Computed values

Task: estimate the r²SCAN+rVV10 result for the reaction [C11H19O2]* + Mo(CO)6 → [C11H19O2]Mo(CO)5* + CO at a full inhibitor layer of 2,2,6,6-tetramethyl-3,5-heptanedione (enol) (bound by Hthd → C11H19O2* + ½ H2; 1.7 per nm²) on bare (100) face of TiN (1.78 nm² supercell) (remark: not checked against measurements; from a constrained structure, not a true saddle; its electronic state is in doubt).
Answer: activation barrier (from the adsorbed state) 2.19 eV

Task: estimate the r²SCAN+rVV10 result for the reaction MoO2Br* + H2 → MoHOBr(OH)* on amorphous WO3 with 4.1 OH per nm² (a model of tungsten's native oxide), carrying the product of O-H* + MoO2Br2 → O-MoO2Br* + HBr (1.46 nm² cell) (remark: not checked against measurements; one patch of a glass that a learned potential made).
Answer: activation barrier (from the adsorbed state) 1.44 eV, transition-state energy (relative to the separated reactants) 1.33 eV and reaction energy (from the separated reactants to the adsorbed products) 0.23 eV

Task: estimate the r²SCAN+rVV10 result for the reaction C4H10O3P* + H2O → BuPO3H2 + OH* at a full inhibitor layer of butylphosphonic acid (bound by BuPO3H2 + H* → PC4H10O3* + H2; 5.1 per nm²) on H-passivated Si(100)-2×1 with each dimer atom bonded to one H (1.18 nm² supercell) (remark: this method missed its lab check on layers' densities and losses).
Answer: activation barrier (from the adsorbed state) 1.03 eV, transition-state energy (relative to the separated reactants) 0.60 eV, reaction energy (from the separated reactants to the adsorbed products) -0.60 eV, reaction energy (from the separated reactants to the separated products) 0.75 eV and desorption energy of the gaseous product 1.35 eV

Q: What does optB88-vdW//r²SCAN+rVV10 give for the reaction Mo(PhEt)2 → Mo(PhEt)* + PhEt (Mo(PhEt)2 = bis(ethylbenzene)molybdenum) on β-Si3N4(0001) with 6.0 OH and 6.0 NH per nm² (1.50 nm² cell) (remark: r2SCAN+rVV10 missed its lab check on barriers; a higher saddle may lie on the way; a lower path may exist; the slab has a lower form)?
A: The activation barrier (from the adsorbed state) is 2.21 eV and the transition-state energy (relative to the separated reactants) is 1.11 eV.

Task: estimate the HSE06-D3(BJ)//r²SCAN+rVV10 result for the reaction C4H10O3P* + H2 → BuPO3H2 + H* at a full inhibitor layer of butylphosphonic acid (bound by BuPO3H2 + OH* → PC4H10O3* + H2O; 3.4 per nm²) on amorphous MoO3 with 4.1 OH/nm² (model of the native oxide on Mo) (1.46 nm² supercell) (remark: r2SCAN+rVV10 missed its lab check on layers' densities and losses; from a constrained structure, not a true saddle; one patch of a glass that a learned potential made; the reference surface relaxed to a lower form).
Answer: activation barrier (from the adsorbed state) 1.24 eV and transition-state energy (relative to the separated reactants) 1.16 eV

Q: What does rev-vdW-DF2//r²SCAN+rVV10 give for the reaction Ge-H* + HfCl4 → Ge-Cl* + HfHCl3 on H-passivated Ge(100)-2×1 with each dimer atom bonded to one H (1.28 nm² supercell) (remark: r2SCAN+rVV10 missed its lab check on barriers)?
A: The activation barrier (from the adsorbed state) is 1.08 eV and the transition-state energy (relative to the separated reactants) is 0.62 eV.

Q: What does HSE06-D3(BJ)//r²SCAN+rVV10 give for the reaction C5H7O2* + H2O → Hacac + OH* at a full inhibitor layer of acetylacetone (enol) (bound by Hacac + OH* → C5H7O2* + H2O; 3.6 per nm²) on amorphous Al2O3 film surface with an areal OH density of 7.2/nm² (1.11 nm² supercell) (remark: r2SCAN+rVV10 missed its lab check on layers' densities and losses; one patch of a glass that a learned potential made; the slab has a lower form; the top comes before the co-reactant splits)?
A: The activation barrier (from the adsorbed state) is 1.35 eV and the transition-state energy (relative to the separated reactants) is 0.56 eV.

Q: What does r²SCAN+rVV10 give for the reaction C7H18NO3Si* + H* → C7H19NO3Si at a full inhibitor layer of (3-aminopropyl)triethoxysilane (bound by APTES + H* → SiC7H18NO2* + C2H6O; 1.7 per nm²) on amorphous HfO2 film surface with an areal OH density of 6.7/nm² (1.19 nm² supercell) (remark: this method missed its lab check on layers' densities and losses; one patch of a glass that a learned potential made; the reference surface relaxed to a lower form)?
A: The activation barrier is 1.31 eV, the reaction energy (to the adsorbed products) is 1.18 eV, the reaction energy (to the separated products) is 4.07 eV and the desorption energy of the gaseous product is 2.90 eV.

Q: What does rev-vdW-DF2//r²SCAN+rVV10 give for the reaction C4H12NSi* → CH3* + C3H9NSi* at a full inhibitor layer of bis(dimethylamino)dimethylsilane (bound by SiMe2(NMe2)2 → SiC4H12N* + C2H6N*; 1.3 per nm²) on bare W(110) (1.48 nm² cell) (remark: r2SCAN+rVV10 missed its lab check on layers' densities and losses)?
A: The activation barrier is 0.73 eV.

Task: estimate the r²SCAN+rVV10 result for the reaction CH3S* + H2O → MeSH + OH* at a full inhibitor layer of methanethiol (bound by MeSH → CH3S* + ½ H2; 6.3 per nm²) on Ru(0001) (clean surface) (1.57 nm² supercell) (remark: this method missed its lab check on layers' densities and losses; a higher saddle may lie on the way).
Answer: activation barrier (from the adsorbed state) 1.13 eV and transition-state energy (relative to the separated reactants) 0.50 eV

Task: estimate the HSE06-D3(BJ)//r²SCAN+rVV10 result for the reaction HfCp2Me2 → Hf(C5H5)2Me* + Me* (HfCp2Me2 = bis(cyclopentadienyl)dimethylhafnium) on wurtzite CoO(0001) with 5.7 bridging OH per nm² (a model of cobalt's native oxide) (1.40 nm² cell) (remark: r2SCAN+rVV10 missed its lab check on barriers; a lower path may exist).
Answer: activation barrier (from the adsorbed state) 0.48 eV and transition-state energy (relative to the separated reactants) -0.38 eV

Task: estimate the ωB97M-V//r²SCAN+rVV10 result for the reaction MoO2Br* + H2 → MoHOBr(OH)* on AlN(0001), with NH2 on three in four of the top Al atoms and NH3 on the rest, carrying the product of N-H* + MoO2Br2 → N-MoO2Br* + HBr (1.00 nm² cell) (remark: not checked against measurements; the adsorbed and transition states count from slightly different forms of the surface; the polar slab has an unscreened field; the precursor's own reaction is doubtful; the reference surface relaxed to a lower form).
Answer: activation barrier (from the adsorbed state) 1.64 eV